Simulation summary

Compound & Symmetry & Functional & net magnetic moment μ [μB/atom] \\
\hline
Ba2RhRuO6 & C2/m & DFT-r2SCAN & 0.3 \\
MgMnP & P4/nmm & DFT-r2SCAN & 0.0 \\
Sr2Cu3O4I2 & I4/mmm & DFT-r2SCAN & 0.1 \\
Tl3Ac2NpSe6 & C2/m & r2SCAN+rVV10 & 0.0 \\
HfFeRuSn & F-43m & DFT-r2SCAN & 0.0 \\
Zr2CoNi6 & C2/m & DFT-r2SCAN & 0.3 \\
CoNi6Rh2 & C2/m & DFT-r2SCAN & 0.9 \\
ZrCrCo & Amm2 & DFT-r2SCAN & 0.5 \\